Calculated properties

Task: estimate the ωB97M-V//r2SCAN+rVV10 result for the reaction Li(NH2)* → Li vacancy + Li(NH2)(g) at a top Li atom (originally bonded to 5 F) on (100) surface of LiF (1.18 nm² cell) (remark: not checked against measurements).
Answer: desorption energy of the etch product 3.43 eV

Task: estimate the rev-vdW-DF2//r2SCAN+rVV10 result for the reaction Cu(en)* + Cl* → Cu vacancy + CuCl(en)(g) (en = ethylenediamine) at a top Cu atom (originally bonded to 3 Cl) on (110) surface of CuCl (1.60 nm² cell) (remark: not checked against measurements; the whole slab distorted, so it may not be the real surface).
Answer: desorption energy of the etch product 2.26 eV

Task: estimate the RPBE//r2SCAN+rVV10 result for the reaction Sn(CF3COO)* + 3 F* → Sn vacancy + SnF3(CF3COO)(g) at a top Sn atom (originally bonded to 6 F) on (001) surface of SnF4 (1.65 nm² cell) (remark: not checked against measurements).
Answer: desorption energy of the etch product 1.04 eV

Q: What does r2SCAN+rVV10 give for the reaction Si(HCOO)4* + 4 H* (on O) → Si vacancy holding 4 H + Si(HCOO)4(g) at a top Si atom (originally bonded to 4 O) on amorphous SiO2 at a free-OH density of 1.4 nm⁻² (1.45 nm² cell) (remark: not checked against measurements; a state may be metastable; another Si also takes a fifth neighbour, which the equation doesn't show; one patch of a glass that a learned potential made; the site is in a strained three-membered ring; the surface is metastable, as it has a lower form)?
A: The desorption energy of the etch product is 2.25 eV.

Task: estimate the rev-vdW-DF2//r2SCAN+rVV10 result for the reaction Zr(NH2)* + 3 F* → Zr vacancy + ZrF3(NH2)(g) at a top Zr atom (originally bonded to 6 F; already out on the surface, 6.4 Å from its lattice site) on fluorinated monoclinic ZrO2(-111) surface at a F coverage of 18.0 nm⁻² (in a rebuilt form of the surface, 1.33 nm² cell) (remark: not checked against measurements; includes a rearrangement of the surface; the surface has many rebuilt forms, and lower ones may exist; the surface is metastable, as it has a lower form).
Answer: desorption energy of the etch product 2.06 eV

Task: estimate the ωB97M-V//r2SCAN+rVV10 result for the reaction MgCl2(CH3CN)2* + 2 H* (on O) → Mg vacancy holding 2 H + MgCl2(CH3CN)2(g) at a top Mg atom (originally bonded to 5 O) on clean MgO(100) (1.41 nm² cell) (remark: not checked against measurements; a state may be metastable).
Answer: desorption energy of the etch product 2.62 eV

Task: estimate the HSE06-D3(BJ)//r2SCAN+rVV10 result for the reaction ZrI3* + F* → Zr vacancy + ZrFI3(g) at a top Zr atom (originally bonded to 6 F) on a-ZrF4 (1.39 nm² cell) (remark: not checked against measurements; one site of one small amorphous model).
Answer: desorption energy of the etch product 1.76 eV

Task: estimate the rev-vdW-DF2//r2SCAN+rVV10 result for the reaction Hf(NMe2)3* + F* → Hf vacancy + HfF(NMe2)3(g) at a top Hf atom (originally bonded to 6 F) on (-111) surface of HfF4 (1.78 nm² cell) (remark: not checked against measurements; a state may be metastable).
Answer: desorption energy of the etch product 2.86 eV